DFT results

At the HSE06 ΔSCF on r2SCAN geometries level, a Zn atom (neighbours O at 1.82, 1.89 and 2.06 Å; nearest metal Ga at 2.97 Å; 1.95 Å from the defect) at an O vacancy (charge +2; the missing O was bonded to 1 In, 1 Ga and 2 Zn; nearest metals Zn at 2.0 Å, Ga at 2.1 Å, Zn at 2.1 Å, In at 2.9 Å and Zn at 3.1 Å) in a-InGaZnO4 (low density, 4.75 g/cc) (remark: not checked against measurements; a learned potential made the glass; without the cell's charged background, about 0.2 eV higher per unit of positive charge) shows a ΔBE(Zn 2p) relative to the Zn mean in the defect-free film of 1.38 eV.